First-principles data

- orthorhombic BeSiN$_{2}$: r2SCAN+rVV10 shear modulus μ 188 GPa, E-modulus 447 GPa
- rhombohedral Nd$_{2}$Ho$_{2}$Ir$_{3}$ (R$\bar{3}$m): r2SCAN meta-GGA shear modulus μ 40 GPa, E-modulus 105 GPa
- trigonal MgZn$_{4}$S$_{5}$ (P3m1): r2SCAN+rVV10 shear modulus μ 30 GPa, E-modulus 80 GPa
- monoclinic Cu$_{2}$AlS$_{3}$ (Cc): r2SCAN+rVV10 shear modulus μ 29 GPa, E-modulus 80 GPa
- tetragonal Ca$_{4}$MnO$_{5}$ (I4/m): r2SCAN meta-GGA shear modulus μ 77 GPa, E-modulus 192 GPa
- DyNi4P2 (P42/mnm): r2SCAN meta-GGA shear modulus μ 85 GPa, E-modulus 221 GPa
- AgVOF4 (P21/c): r2SCAN+rVV10 shear modulus μ 17 GPa, E-modulus 44 GPa
- tetragonal YPd$_{5}$Hg$_{2}$ (I4/mmm): r2SCAN meta-GGA shear modulus μ 40 GPa, E-modulus 110 GPa
- hexagonal Mg$_{2}$RuGe (P6$_{3}$/mmc): r2SCAN+rVV10 shear modulus μ 51 GPa, E-modulus 131 GPa
- tetragonal MgCd$_{3}$Se$_{4}$ (I$\bar{4}$2m): r2SCAN meta-GGA shear modulus μ 16 GPa, E-modulus 43 GPa
- tetragonal MgAl (P4/mmm): r2SCAN+rVV10 shear modulus μ 37 GPa, E-modulus 93 GPa
- tetragonal Ni$_{7}$Al (I4/mmm): GGA-PBEsol shear modulus μ 101 GPa, E-modulus 262 GPa
- Cs2TiGe3O9 (P63/m): r2SCAN+rVV10 shear modulus μ 46 GPa, E-modulus 114 GPa
- tetragonal Zn$_{2}$SnGeAs$_{4}$ (I$\bar{4}$): r2SCAN meta-GGA shear modulus μ 39 GPa, E-modulus 98 GPa
- rhombohedral Ag$_{3}$Al$_{4}$ (R$\bar{3}$m): r2SCAN+D4 shear modulus μ 42 GPa, E-modulus 112 GPa
- cubic Y$_{3}$GaN (Pm$\bar{3}$m): r2SCAN meta-GGA shear modulus μ 71 GPa, E-modulus 171 GPa
- LaNiTeO6 (C2): r2SCAN meta-GGA shear modulus μ 56 GPa, E-modulus 148 GPa
- hexagonal Mo$_{2}$InN (P6$_{3}$/mmc): r2SCAN meta-GGA shear modulus μ 42 GPa, E-modulus 113 GPa
- Ti3AuO (Pm-3m): r2SCAN meta-GGA shear modulus μ 83 GPa, E-modulus 215 GPa
- Zr2SiAs3 (P-4m2): r2SCAN meta-GGA shear modulus μ 58 GPa, E-modulus 150 GPa
- Cu2HfTe3 (C2/m): r2SCAN meta-GGA shear modulus μ 26 GPa, E-modulus 66 GPa
- Ba3Zr2O7 (I4/mmm): r2SCAN meta-GGA shear modulus μ 70 GPa, E-modulus 179 GPa
- tetragonal Ba$_{3}$SiO$_{5}$ (I4/mcm): r2SCAN+rVV10 shear modulus μ 43 GPa, E-modulus 111 GPa
- cubic YCu$_{3}$Ru$_{4}$O$_{12}$ (Im$\bar{3}$): r2SCAN meta-GGA shear modulus μ 88 GPa, E-modulus 235 GPa